DFT (r2SCAN) gives the (010) surface of GaAlPSb (space group Cm) (6.1 Å thick film) a surface energy of 0.64 J/m2.

vdW-DF-cx gives the (001) surface of VSnS4 (space group P21/c) (6.2 Å thick film) (remark: doubtful: it includes the strain energy of another functional's geometry) a surface energy of 0.45 J/m2.

MACE-MPA-0+D3(BJ) (machine-learned potential) gives the (110) surface of wolframite-type ScNbO4 (space group P2/c) (7.3 Å film) a surface energy of 1.53 J/m2.

DFT (r2SCAN) gives the (110) surface of IrRhGe4 (space group I41/amd) (8.3 Å thick film) a surface energy of 1.10 J/m2.

DFT (r2SCAN) predicts that the (001) surface of YAgSe2 (space group P-421m) (4.3 Å film) has a surface energy of 0.33 J/m2.

SevenNet-l3i5 (machine-learned potential) gives the (110) surface of Y5Bi4Se (space group I4/m) (13.7 Å thick film) a surface energy of 0.69 J/m2.

DFT (r2SCAN) gives the (100) surface of ZrRu2Si2 (space group I4/mmm) (4.1 Å thick film) a surface energy of 2.43 J/m2.

hybrid DFT (HSE06) gives the (010) surface of NbPd2 (space group Immm) (7.8 Å thick film) (remark: doubtful: it includes the strain energy of another functional's geometry) a surface energy of 2.41 J/m2.

rigid-ion Morse (force field) gives the (001) surface of Ca2MgO3 (space group Immm) (19.5 Å thick film) a surface energy of 1.51 J/m2.

hybrid DFT (HSE06) predicts that the (10-10) surface of Hf6ZrTi2 (space group P6/mmm) (16.8 Å thick film) (remark: doubtful: it includes the strain energy of another functional's geometry) has a surface energy of 2.21 J/m2.

hybrid DFT (HSE06) predicts that the (110) surface of FePt5 (space group P4/mmm) (7.7 Å film) (remark: doubtful: it includes the strain energy of another functional's geometry) has a surface energy of 2.01 J/m2.

hybrid DFT (HSE06) predicts that the (100) surface of Sr3AsSb (space group Pmmn) (9.5 Å film) has a surface energy of 0.78 J/m2.

DFT (PBEsol) gives the (100) surface of Mg4PtCu (space group I422) (9.6 Å thick film) a surface energy of 1.24 J/m2.

PET-MAD-S 1.6+D3(BJ) (machine-learned potential) gives the (010) surface of CdHg2S3 (space group Cc) (18.6 Å thick film) a surface energy of 0.47 J/m2.

DFT (r2SCAN) predicts that the (110) surface of Co2AlSi (space group Fm-3m) (3.9 Å thick film) (remark: doubtful) has a surface energy of 1.94 J/m2.

DFT (r2SCAN) predicts that the (110) surface of RbKAuAs (space group Ama2) (9.7 Å thick film) (remark: doubtful: it includes the strain energy of another functional's geometry) has a surface energy of 0.52 J/m2.